DFT results

PET-OMat, harmonic, on a structure that the potential relaxed and DFT didn't predicts that NiW₂O₇ (space group P1̄) has a lowest optical phonon at Γ (negative if imaginary) by a learned potential of 35 cm⁻¹, a highest phonon at Γ without the LO shift by a learned potential of 994 cm⁻¹, a lowest phonon among the waves that double the cell (negative if imaginary) by a learned potential of 18 cm⁻¹, a most imaginary phonon (negative, or 0 if there is none) by a learned potential of 0 cm⁻¹, a top of the phonon spectrum by a learned potential of 997 cm⁻¹ and a mean phonon frequency by a learned potential of 382 cm⁻¹.
PET-MAD, harmonic, on a structure that the potential relaxed and DFT didn't gives BaAuGaSe₃ (space group C2/m) a lowest optical phonon at Γ (negative if imaginary) by a learned potential of 34 cm⁻¹, a highest phonon at Γ without the LO shift by a learned potential of 260 cm⁻¹, a lowest phonon among the waves that double the cell (negative if imaginary) by a learned potential of 21 cm⁻¹, a most imaginary phonon (negative, or 0 if there is none) by a learned potential of 0 cm⁻¹, a top of the phonon spectrum by a learned potential of 271 cm⁻¹ and a mean phonon frequency by a learned potential of 122 cm⁻¹.
PET-MAD, harmonic, on a structure that the potential relaxed and DFT didn't predicts that BiAl₃Te₆ (space group P3̄1c) has a lowest optical phonon at Γ (negative if imaginary) by a learned potential of 16 cm⁻¹, a highest phonon at Γ without the LO shift by a learned potential of 356 cm⁻¹, a lowest phonon among the waves that double the cell (negative if imaginary) by a learned potential of 6 cm⁻¹, a most imaginary phonon (negative, or 0 if there is none) by a learned potential of 0 cm⁻¹, a top of the phonon spectrum by a learned potential of 365 cm⁻¹ and a mean phonon frequency by a learned potential of 147 cm⁻¹.
PET-OMat, harmonic, on a structure that the potential relaxed and DFT didn't predicts that Sr₂FeAuS₄ (space group Pmm2) has a lowest optical phonon at Γ (negative if imaginary) by a learned potential of 14 cm⁻¹, a highest phonon at Γ without the LO shift by a learned potential of 366 cm⁻¹, a lowest phonon among the waves that double the cell (negative if imaginary) by a learned potential of 11 cm⁻¹, a most imaginary phonon (negative, or 0 if there is none) by a learned potential of 0 cm⁻¹, a top of the phonon spectrum by a learned potential of 367 cm⁻¹ and a mean phonon frequency by a learned potential of 167 cm⁻¹.
a learned potential, harmonic, on a structure that the potential relaxed and DFT didn't gives BaV2O2F8 (space group P-1) a lowest optical phonon at Γ (negative if imaginary) by a learned potential of 34 cm⁻¹, a highest phonon at Γ without the LO shift by a learned potential of 1085 cm⁻¹, a lowest phonon among the waves that double the cell (negative if imaginary) by a learned potential of -7 cm⁻¹ and a top of the phonon spectrum by a learned potential of 1086 cm⁻¹.
PET-MAD, harmonic, on a structure that the potential relaxed and DFT didn't predicts that BaLaNbO₅ (space group P1̄) has a lowest optical phonon at Γ (negative if imaginary) by a learned potential of 36 cm⁻¹, a highest phonon at Γ without the LO shift by a learned potential of 820 cm⁻¹, a lowest phonon among the waves that double the cell (negative if imaginary) by a learned potential of 20 cm⁻¹, a most imaginary phonon (negative, or 0 if there is none) by a learned potential of 0 cm⁻¹, a top of the phonon spectrum by a learned potential of 824 cm⁻¹ and a mean phonon frequency by a learned potential of 288 cm⁻¹.
PET-MAD, harmonic, on a structure that the potential relaxed and DFT didn't predicts that ZrRuP₂ (space group Pnma) has a lowest optical phonon at Γ (negative if imaginary) by a learned potential of 98 cm⁻¹, a highest phonon at Γ without the LO shift by a learned potential of 449 cm⁻¹, a lowest phonon among the waves that double the cell (negative if imaginary) by a learned potential of 58 cm⁻¹, a most imaginary phonon (negative, or 0 if there is none) by a learned potential of 0 cm⁻¹, a top of the phonon spectrum by a learned potential of 449 cm⁻¹ and a mean phonon frequency by a learned potential of 260 cm⁻¹.
a learned potential, harmonic, on a structure that the potential relaxed and DFT didn't predicts that ScAlZrSe5 (space group Pm) has a lowest optical phonon at Γ (negative if imaginary) by a learned potential of 16 cm⁻¹, a highest phonon at Γ without the LO shift by a learned potential of 414 cm⁻¹, a lowest phonon among the waves that double the cell (negative if imaginary) by a learned potential of 9 cm⁻¹, a most imaginary phonon (negative, or 0 if there is none) by a learned potential of 0 cm⁻¹, a top of the phonon spectrum by a learned potential of 432 cm⁻¹ and a mean phonon frequency by a learned potential of 176 cm⁻¹.
PET-MAD, harmonic, on a structure that the potential relaxed and DFT didn't gives Sr2Mg3S5 (space group C2/m) a lowest optical phonon at Γ (negative if imaginary) by a learned potential of 88 cm⁻¹, a highest phonon at Γ without the LO shift by a learned potential of 379 cm⁻¹, a lowest phonon among the waves that double the cell (negative if imaginary) by a learned potential of 53 cm⁻¹, a most imaginary phonon (negative, or 0 if there is none) by a learned potential of 0 cm⁻¹, a top of the phonon spectrum by a learned potential of 407 cm⁻¹ and a mean phonon frequency by a learned potential of 199 cm⁻¹.
PET-OMat, harmonic, on a structure that the potential relaxed and DFT didn't predicts that YPtCrO₅ (space group P2₁2₁2₁) has a lowest optical phonon at Γ (negative if imaginary) by a learned potential of 92 cm⁻¹, a highest phonon at Γ without the LO shift by a learned potential of 659 cm⁻¹, a lowest phonon among the waves that double the cell (negative if imaginary) by a learned potential of 54 cm⁻¹, a most imaginary phonon (negative, or 0 if there is none) by a learned potential of 0 cm⁻¹, a top of the phonon spectrum by a learned potential of 668 cm⁻¹ and a mean phonon frequency by a learned potential of 371 cm⁻¹.
PET-MAD, harmonic, on a structure that the potential relaxed and DFT didn't predicts that Hf₃WN₆ (space group Ibca) has a lowest optical phonon at Γ (negative if imaginary) by a learned potential of 73 cm⁻¹, a highest phonon at Γ without the LO shift by a learned potential of 791 cm⁻¹, a lowest phonon among the waves that double the cell (negative if imaginary) by a learned potential of 60 cm⁻¹, a most imaginary phonon (negative, or 0 if there is none) by a learned potential of 0 cm⁻¹, a top of the phonon spectrum by a learned potential of 805 cm⁻¹ and a mean phonon frequency by a learned potential of 377 cm⁻¹.
PET-MAD, harmonic, on a structure that the potential relaxed and DFT didn't gives Ag₂Zn₂SiO₅ (space group P1̄) a lowest optical phonon at Γ (negative if imaginary) by a learned potential of -12 cm⁻¹, a highest phonon at Γ without the LO shift by a learned potential of 1015 cm⁻¹, a lowest phonon among the waves that double the cell (negative if imaginary) by a learned potential of -11 cm⁻¹, a most imaginary phonon (negative, or 0 if there is none) by a learned potential of -12 cm⁻¹ and a top of the phonon spectrum by a learned potential of 1015 cm⁻¹.
PET-OMat, harmonic, on a structure that the potential relaxed and DFT didn't predicts that TiCu3Au2 (space group P4/mmm) has a lowest optical phonon at Γ (negative if imaginary) by a learned potential of 71 cm⁻¹, a highest phonon at Γ without the LO shift by a learned potential of 210 cm⁻¹, a lowest phonon among the waves that double the cell (negative if imaginary) by a learned potential of -7 cm⁻¹ and a top of the phonon spectrum by a learned potential of 223 cm⁻¹.
PET-MAD, harmonic, on a structure that the potential relaxed and DFT didn't predicts that SrTi3Ag5 (space group Cmcm) has a lowest optical phonon at Γ (negative if imaginary) by a learned potential of 15 cm⁻¹, a highest phonon at Γ without the LO shift by a learned potential of 301 cm⁻¹, a lowest phonon among the waves that double the cell (negative if imaginary) by a learned potential of 6 cm⁻¹, a most imaginary phonon (negative, or 0 if there is none) by a learned potential of 0 cm⁻¹, a top of the phonon spectrum by a learned potential of 301 cm⁻¹ and a mean phonon frequency by a learned potential of 136 cm⁻¹.
PET-MAD, harmonic, on a structure that the potential relaxed and DFT didn't gives AlNbIrTe₅ (space group P2₁/m) a lowest optical phonon at Γ (negative if imaginary) by a learned potential of 4 cm⁻¹, a highest phonon at Γ without the LO shift by a learned potential of 405 cm⁻¹, a lowest phonon among the waves that double the cell (negative if imaginary) by a learned potential of -43 cm⁻¹, a most imaginary phonon (negative, or 0 if there is none) by a learned potential of -43 cm⁻¹ and a top of the phonon spectrum by a learned potential of 405 cm⁻¹.
PET-MAD, harmonic, on a structure that the potential relaxed and DFT didn't gives Sn₂OS₃ (space group P3̄m1) a lowest optical phonon at Γ (negative if imaginary) by a learned potential of 5 cm⁻¹, a highest phonon at Γ without the LO shift by a learned potential of 574 cm⁻¹, a lowest phonon among the waves that double the cell (negative if imaginary) by a learned potential of -7 cm⁻¹ and a top of the phonon spectrum by a learned potential of 574 cm⁻¹.
PET-OMat, harmonic, on a structure that the potential relaxed and DFT didn't predicts that BaCr₂RuO₆ (space group Cmcm) has a lowest optical phonon at Γ (negative if imaginary) by a learned potential of 45 cm⁻¹, a highest phonon at Γ without the LO shift by a learned potential of 585 cm⁻¹, a lowest phonon among the waves that double the cell (negative if imaginary) by a learned potential of 28 cm⁻¹, a most imaginary phonon (negative, or 0 if there is none) by a learned potential of 0 cm⁻¹, a top of the phonon spectrum by a learned potential of 606 cm⁻¹ and a mean phonon frequency by a learned potential of 343 cm⁻¹.
PET-MAD, harmonic, on a structure that the potential relaxed and DFT didn't gives NiCu₄P₂ (space group Cmcm) a lowest optical phonon at Γ (negative if imaginary) by a learned potential of 62 cm⁻¹, a highest phonon at Γ without the LO shift by a learned potential of 324 cm⁻¹, a lowest phonon among the waves that double the cell (negative if imaginary) by a learned potential of 35 cm⁻¹, a most imaginary phonon (negative, or 0 if there is none) by a learned potential of 0 cm⁻¹, a top of the phonon spectrum by a learned potential of 343 cm⁻¹ and a mean phonon frequency by a learned potential of 182 cm⁻¹.
PET-MAD, harmonic, on a structure that the potential relaxed and DFT didn't predicts that Au2Sc2SnS4 (space group Cm) has a lowest optical phonon at Γ (negative if imaginary) by a learned potential of 8 cm⁻¹, a highest phonon at Γ without the LO shift by a learned potential of 375 cm⁻¹, a lowest phonon among the waves that double the cell (negative if imaginary) by a learned potential of -14 cm⁻¹, a most imaginary phonon (negative, or 0 if there is none) by a learned potential of -14 cm⁻¹ and a top of the phonon spectrum by a learned potential of 375 cm⁻¹.
PET-OMat, harmonic, on a structure that the potential relaxed and DFT didn't gives Ba₃SrO₃ (space group Pmmn) a lowest optical phonon at Γ (negative if imaginary) by a learned potential of 9 cm⁻¹, a highest phonon at Γ without the LO shift by a learned potential of 384 cm⁻¹, a lowest phonon among the waves that double the cell (negative if imaginary) by a learned potential of -53 cm⁻¹, a most imaginary phonon (negative, or 0 if there is none) by a learned potential of -53 cm⁻¹ and a top of the phonon spectrum by a learned potential of 399 cm⁻¹.
PET-MAD, harmonic, on a structure that the potential relaxed and DFT didn't predicts that Ru2Cu3 (space group P2/m) has a lowest optical phonon at Γ (negative if imaginary) by a learned potential of 5 cm⁻¹, a highest phonon at Γ without the LO shift by a learned potential of 276 cm⁻¹, a lowest phonon among the waves that double the cell (negative if imaginary) by a learned potential of 3 cm⁻¹, a most imaginary phonon (negative, or 0 if there is none) by a learned potential of 0 cm⁻¹, a top of the phonon spectrum by a learned potential of 276 cm⁻¹ and a mean phonon frequency by a learned potential of 172 cm⁻¹.
PET-MAD, harmonic, on a structure that the potential relaxed and DFT didn't gives MgPdV2O6 (space group C2/m) a lowest optical phonon at Γ (negative if imaginary) by a learned potential of 9 cm⁻¹, a highest phonon at Γ without the LO shift by a learned potential of 951 cm⁻¹, a lowest phonon among the waves that double the cell (negative if imaginary) by a learned potential of 4 cm⁻¹, a most imaginary phonon (negative, or 0 if there is none) by a learned potential of 0 cm⁻¹, a top of the phonon spectrum by a learned potential of 978 cm⁻¹ and a mean phonon frequency by a learned potential of 373 cm⁻¹.
PET-MAD, harmonic, on a structure that the potential relaxed and DFT didn't predicts that Bi₂SnS₅ (space group P2₁/m) has a lowest optical phonon at Γ (negative if imaginary) by a learned potential of -14 cm⁻¹, a highest phonon at Γ without the LO shift by a learned potential of 344 cm⁻¹, a lowest phonon among the waves that double the cell (negative if imaginary) by a learned potential of -16 cm⁻¹, a most imaginary phonon (negative, or 0 if there is none) by a learned potential of -16 cm⁻¹ and a top of the phonon spectrum by a learned potential of 344 cm⁻¹.
PET-MAD, harmonic, on a structure that the potential relaxed and DFT didn't gives InNbF₈ (space group P2₁2₁2) a lowest optical phonon at Γ (negative if imaginary) by a learned potential of 34 cm⁻¹, a highest phonon at Γ without the LO shift by a learned potential of 713 cm⁻¹, a lowest phonon among the waves that double the cell (negative if imaginary) by a learned potential of 18 cm⁻¹ and a top of the phonon spectrum by a learned potential of 719 cm⁻¹.
PET-MAD, harmonic, on a structure that the potential relaxed and DFT didn't predicts that Au₂RuO₆ (space group P4̄n2) has a lowest optical phonon at Γ (negative if imaginary) by a learned potential of 58 cm⁻¹, a highest phonon at Γ without the LO shift by a learned potential of 926 cm⁻¹, a lowest phonon among the waves that double the cell (negative if imaginary) by a learned potential of 36 cm⁻¹, a most imaginary phonon (negative, or 0 if there is none) by a learned potential of 0 cm⁻¹, a top of the phonon spectrum by a learned potential of 926 cm⁻¹ and a mean phonon frequency by a learned potential of 365 cm⁻¹.
PET-OMat, harmonic, on a structure that the potential relaxed and DFT didn't gives Mn3InAl5 (space group P4/nmm) (element: In) a lowest optical phonon at Γ (negative if imaginary) by a learned potential of 10 cm⁻¹, a highest phonon at Γ without the LO shift by a learned potential of 376 cm⁻¹, a lowest phonon among the waves that double the cell (negative if imaginary) by a learned potential of 2 cm⁻¹, a most imaginary phonon (negative, or 0 if there is none) by a learned potential of 0 cm⁻¹, a top of the phonon spectrum by a learned potential of 404 cm⁻¹ and a mean phonon frequency by a learned potential of 224 cm⁻¹.
PET-MAD, harmonic, on a structure that the potential relaxed and DFT didn't gives Mg3AgSb3 (space group Cm) a lowest optical phonon at Γ (negative if imaginary) by a learned potential of 5 cm⁻¹, a highest phonon at Γ without the LO shift by a learned potential of 254 cm⁻¹, a lowest phonon among the waves that double the cell (negative if imaginary) by a learned potential of 3 cm⁻¹, a most imaginary phonon (negative, or 0 if there is none) by a learned potential of 0 cm⁻¹, a top of the phonon spectrum by a learned potential of 302 cm⁻¹ and a mean phonon frequency by a learned potential of 135 cm⁻¹.
PET-OMat, harmonic, on a structure that the potential relaxed and DFT didn't gives MoIrAl₃ (space group Pnma) a lowest optical phonon at Γ (negative if imaginary) by a learned potential of 54 cm⁻¹, a highest phonon at Γ without the LO shift by a learned potential of 388 cm⁻¹, a lowest phonon among the waves that double the cell (negative if imaginary) by a learned potential of 31 cm⁻¹, a most imaginary phonon (negative, or 0 if there is none) by a learned potential of 0 cm⁻¹, a top of the phonon spectrum by a learned potential of 401 cm⁻¹ and a mean phonon frequency by a learned potential of 229 cm⁻¹.
PET-OMat, harmonic, on a structure that the potential relaxed and DFT didn't predicts that KTmAgO₂ (space group P2₁/m) has a lowest optical phonon at Γ (negative if imaginary) by a learned potential of 15 cm⁻¹, a highest phonon at Γ without the LO shift by a learned potential of 504 cm⁻¹, a lowest phonon among the waves that double the cell (negative if imaginary) by a learned potential of -32 cm⁻¹, a most imaginary phonon (negative, or 0 if there is none) by a learned potential of -32 cm⁻¹ and a top of the phonon spectrum by a learned potential of 521 cm⁻¹.
PET-MAD, harmonic, on a structure that the potential relaxed and DFT didn't predicts that TaPtTe₃ (space group C2/m) has a lowest optical phonon at Γ (negative if imaginary) by a learned potential of 6 cm⁻¹, a highest phonon at Γ without the LO shift by a learned potential of 205 cm⁻¹, a lowest phonon among the waves that double the cell (negative if imaginary) by a learned potential of 2 cm⁻¹, a most imaginary phonon (negative, or 0 if there is none) by a learned potential of 0 cm⁻¹, a top of the phonon spectrum by a learned potential of 205 cm⁻¹ and a mean phonon frequency by a learned potential of 111 cm⁻¹.
PET-MAD, harmonic, on a structure that the potential relaxed and DFT didn't gives Ba₃CaGeN₄ (space group P2₁2₁2₁) a lowest optical phonon at Γ (negative if imaginary) by a learned potential of 39 cm⁻¹, a highest phonon at Γ without the LO shift by a learned potential of 614 cm⁻¹, a lowest phonon among the waves that double the cell (negative if imaginary) by a learned potential of 27 cm⁻¹, a most imaginary phonon (negative, or 0 if there is none) by a learned potential of 0 cm⁻¹, a top of the phonon spectrum by a learned potential of 614 cm⁻¹ and a mean phonon frequency by a learned potential of 262 cm⁻¹.
PET-MAD, harmonic, on a structure that the potential relaxed and DFT didn't predicts that Zn3BN3 (space group P63/m) has a lowest optical phonon at Γ (negative if imaginary) by a learned potential of 51 cm⁻¹, a highest phonon at Γ without the LO shift by a learned potential of 1158 cm⁻¹, a lowest phonon among the waves that double the cell (negative if imaginary) by a learned potential of 31 cm⁻¹, a most imaginary phonon (negative, or 0 if there is none) by a learned potential of 0 cm⁻¹, a top of the phonon spectrum by a learned potential of 1171 cm⁻¹ and a mean phonon frequency by a learned potential of 450 cm⁻¹.